The reaction O-H* + Mo(C6H6)2 → O-Mo(C6H6)(C6H6·H)* on β-Si3N4(0001) surface terminated with 6.0 OH nm⁻² and 6.0 NH nm⁻² (A = 1.50 nm² per cell) was studied in HSE06-D3(BJ)//r²SCAN+rVV10 (remark: r2SCAN+rVV10 missed its lab check on barriers; a lower path may exist; the slab has a lower form), where its activation barrier (from the adsorbed state) equals 1.66 eV.

Within HSE06-D3(BJ)//r²SCAN+rVV10 with a ωB97M-V cluster correction, the etch step (*Si)GeCl3 + H2O(g) → *SiH + GeCl3(OH)(g) (H2O breaking the last Ge-Si back bond) on Si(111) with a single hydrogen atom chemisorbed on each first-layer silicon atom (simulation cell of 1.15 nm²) (remark: r2SCAN+rVV10 missed its lab check on barriers) is found to have an activation barrier (from the adsorbed state) of 2.69 eV, a transition-state energy (relative to the separated reactants) of 2.47 eV and a reverse barrier (from the adsorbed products) of 2.22 eV.

Within RPBE//r²SCAN+rVV10, the etch step (*O)2TiF2 + HCl(g) → (*O)TiClF2 + *OH (HCl breaking the Ti-O back bond; once the site has reacted with 1 HF; Ti in place of the reacting Si atom; the site also has a dative bond to *OH) on α-cristobalite SiO2(101) with 4.9 single silanols per nm² (1.63 nm² cell) (remark: r2SCAN+rVV10 missed its lab check on barriers) is found to have an activation barrier (from the adsorbed state) of 0.87 eV, a transition-state energy (relative to the separated reactants) of 0.77 eV and a reverse barrier (from an intermediate) of 0.29 eV.

Within r²SCAN+rVV10, the reaction O-H* + HfCp(OMe)3 → O-Hf(C5H5)(OMe)2* + MeOH (HfCp(OMe)3 = (cyclopentadienyl)trimethoxohafnium) on Cu2O(100) with a bridging OH density of 5.6 nm⁻², as a model of the native oxide on Cu (A = 1.43 nm² per cell) (remark: this method missed its lab check on barriers) is found to have an activation barrier (from the adsorbed state) of 0.25 eV and a transition-state energy (relative to the separated reactants) of -1.13 eV.

Within HSE06-D3(BJ)//r²SCAN+rVV10, the reaction C2H5* + H* → C2H6(g) (recombinative desorption) at an adatom and the nearest rest atom (N-C2H5 and Ga-H) on (2×2) N-adatom reconstruction of GaN(0001) (otherwise H-covered) (A = 1.05 nm² per surface cell) (remark: r2SCAN+rVV10 missed its lab check on barriers; the reference surface relaxed to a lower form) is found to have an activation barrier of 4.05 eV and a reverse barrier (from the adsorbed products) of 2.22 eV.

Within r²SCAN+rVV10, the reaction O-H* + AlMe3 → O-AlMe2* + CH4 (first ligand exchange) on hydroxylated monoclinic HfO2(001), with 7.6 bridging OH per nm² (1.06 nm² cell) (remark: this method missed its lab check on barriers) is found to have an activation barrier (from the adsorbed state) of 0.50 eV, a transition-state energy (relative to the separated reactants) of -1.36 eV and a reverse barrier (from the adsorbed products) of 1.31 eV.

The ligand transfer O* + TiF4 → O-TiF3* + F*, which hands F to a top In atom (originally bonded to 5 O) on clean In2O3(111), bixbyite (D5_3) structure (surface area of 1.78 nm² per cell) was studied in HSE06-D3(BJ)//r²SCAN+rVV10 (remark: not checked against measurements; a higher saddle may lie on the way; the ligand ends on another atom), where its activation barrier (from the adsorbed state) equals 0.53 eV, its transition-state energy (relative to the separated reactants) equals -1.39 eV and its reverse barrier equals 0.14 eV.

The etch step (*Ge)2GeCl2 + Cl2(g) → (*Ge)GeCl3 + *GeCl (Cl2 breaking the Ge-Ge back bond; once the site has reacted with 1 Cl2) on Si0.5Ge0.5(100) (2×1) reconstruction with one Cl on each atom of the dimers (at a site where one Ge atom starts bonded to Cl at 2.14, Cl at 2.25, Ge at 2.43, Ge at 2.53 Å, 1.22 nm² cell) was studied in rev-vdW-DF2//r²SCAN+rVV10 (remark: r2SCAN+rVV10 missed its lab check on barriers; a lower path may exist; includes the strain of a crowded layer; one random arrangement of the alloy), where its activation barrier (from the adsorbed state) equals 0.43 eV, its transition-state energy (relative to the separated reactants) equals 0.29 eV, its reverse barrier equals 2.47 eV and its overall barrier (largest rise from any state to a later one) equals 0.43 eV.

The reaction CHO2* + H2 → HCOOH + H* at a full inhibitor layer of HCOOH (bound by HCOOH → CHO2* + ½ H2; 6.7 per nm²) on clean (111) surface of copper (A = 1.48 nm² per cell) was studied in rev-vdW-DF2//r²SCAN+rVV10 (remark: r2SCAN+rVV10 missed its lab check on layers' densities and losses), where its activation barrier (from the adsorbed state) equals 0.57 eV, its transition-state energy (relative to the separated reactants) equals 0.46 eV, its reaction energy (from the separated reactants to the adsorbed products) equals -0.56 eV, its reaction energy (from the separated reactants to the separated products) equals 0.32 eV and its desorption energy of the gaseous product equals 0.88 eV.

The etch step *MoO2Cl + *Cl → MoO2Cl2(g) (the Mo is an adatom, and takes Cl from the terrace) on Mo(110) with 3.6 Cl per nm² on its terrace (1.12 nm² cell) was studied in rev-vdW-DF2//r²SCAN+rVV10 (remark: not checked against measurements), where its activation barrier equals 0.55 eV, its reverse barrier (from an intermediate) equals 0.02 eV and its overall barrier (largest rise from any state to a later one, desorption included) equals 5.30 eV.

Within r²SCAN+rVV10, the reaction SiCl2(g) → SiCl2* (addition to dangling bonds; the Si atom bridges the two sites) at two bonded surface atoms (bare Si and bare C) on otherwise H-covered 4H-SiC(11-20) (1.07 nm² cell) (remark: this method missed its lab check on barriers; no saddle was found) is found to have an activation barrier (from the start of the path) of 0.00 eV.

Within RPBE//r²SCAN+rVV10, the reaction Ge-H* + ZnEt2 → Ge-ZnEt* + C2H6 (ligand exchange on a hydrogen-ended surface) on H-terminated Ge(100)-(2×1) with one H per dimer atom (A = 1.28 nm² per surface cell) (remark: not checked against measurements) is found to have an activation barrier (from the adsorbed state) of 0.98 eV, a transition-state energy (relative to the separated reactants) of 1.45 eV, a reverse barrier (from the adsorbed products) of 2.27 eV and an overall barrier (largest rise from any state to a later one, desorption included) of 1.45 eV.

Within optB88-vdW//r²SCAN+rVV10, the reaction [C4H10O3P]* + MoOCl4 → Cl* + [C4H10O3P]MoOCl3* at a full inhibitor layer of butylphosphonic acid (bound by BuPO3H2 → PC4H10O3* + ½ H2; 5.4 per nm²), less one molecule per cell, on bare W(110) (1.48 nm² cell) (remark: not checked against measurements; from a constrained structure, not a true saddle; the adsorbed precursor is ionized, so this holds only at about one per cell; the reference layer relaxed to a lower form) is found to have an activation barrier (from the adsorbed state) of 1.29 eV.

Within rev-vdW-DF2//r²SCAN+rVV10, the reaction Sn (second layer) + Si (top layer) → Sn (top layer) + Si (second layer) (direct exchange between the top two layers; the two bonded atoms swap places directly, with no adatom or vacancy to help) on Si(001)-(2×1):Cl at an in-plane strain of −1.5% (A = 2.29 nm² per surface cell) (remark: not checked against measurements) is found to have an activation barrier of 2.41 eV, a reverse barrier of 2.47 eV and an overall barrier (largest rise from any state to a later one) of 2.41 eV.

The ligand transfer F* + SiHCl(CH3)2 → Cl* + SiHF(CH3)2, which hands Cl to a top Al atom (originally bonded to 6 F) on α-AlF3(01-12) at its sixfold-coordinated site (surface area of 1.92 nm² per cell) was studied in r²SCAN+rVV10 (remark: this method missed its lab check on barriers; a lower path may exist; the barrier may be largely the molecule's release from another site; the saddle may be that of another motion), where its activation barrier (from the adsorbed state) equals 1.21 eV, its transition-state energy (relative to the separated reactants) equals 0.10 eV, its reverse barrier (from the adsorbed products) equals 1.70 eV and its overall barrier (largest rise from any state to a later one, desorption included) equals 1.56 eV.

Within RPBE//r²SCAN+rVV10, the reaction iPrOH → OiPr* + H* (by O-H scission; iPrOH = isopropanol) on clean (0001) surface of ruthenium (A = 1.01 nm² per cell) (remark: r2SCAN+rVV10 missed its lab check on barriers) is found to have an activation barrier (from the adsorbed state) of 0.88 eV and a transition-state energy (relative to the separated reactants) of 0.91 eV.

Within r²SCAN+rVV10, the reaction [C4H9S]* + Ru(tmm)(CO)3 → [C4H9S]Ru(tmm)(CO)2* + CO (Ru(tmm)(CO)3 = tricarbonyl(trimethylenemethane)ruthenium) at a full inhibitor layer of butanethiol (bound by BuSH → C4H9S* + ½ H2; 5.6 per nm²) on clean (100) surface of TiN (A = 1.78 nm² per cell) (remark: not checked against measurements; from a constrained structure, not a true saddle; its electronic state is in doubt; the reference layer relaxed to a lower form) is found to have an activation barrier (from the adsorbed state) of 5.07 eV.

Within HSE06-D3(BJ)//r²SCAN+rVV10, the reaction CH3* + H* → CH4(g) (recombinative desorption) at two neighbouring top atoms (Ga-CH3 and Ga-H) on In0.25Ga0.75N(0001) with co-adsorbed H on surrounding sites (fractional H surface coverage 0.75, slab supercell with 1.11 nm² surface area per side) (remark: r2SCAN+rVV10 missed its lab check on barriers; one random arrangement of the alloy) is found to have an activation barrier of 2.56 eV and a reverse barrier (from the adsorbed products) of 0.68 eV.

Within PBE0-D3(BJ) on r²SCAN+rVV10 geometries, the reaction Si-O + HF → Si-F + H-O of one molecule with one Si-O bond in a-Hf2Si2O5N2 (average of 2 typical bonds) (remark: barely checked against measurements; a learned potential made the glass; probably about 0.2 eV too low, to judge by coupled cluster on molecules; the search is unsure in glasses with a metal; many such bonds gave no path; the molecule may have easier ways to react; at some sites the attacked bond doesn't fully break; at some sites a higher saddle may lie on the way; at some sites it includes the molecule's move from another atom, where it may react more easily) is found to have an activation barrier (from the molecule's lowest state beside the bond) of 1.34 eV.